| formula | symmetry | case | theory | remark | site energy E_site in cubic (ABC) stacking at a distance of 0.9 Å from the central plane of the fault in the anion-face direction [eV] | segregation energy in a hexagonally stacked layer 1.6 Å from the fault centre towards the cation face [eV] |
|---|---|---|---|---|---|---|
| SiC | P63mc | B on Si's site at the triple Shockley stacking fault (5,3) on (0001), 4H polytype, Zhdanov numbers counted towards the Si face, charge -1, relative to its hexagonal site in the bulk on the polar fault's lower-energy side | PBEsol on rescaled r2SCAN geometries (VASP) | not checked against measurements; uncertain by about 0.01 eV from the potential step across the fault | 0.115 | 0.068 |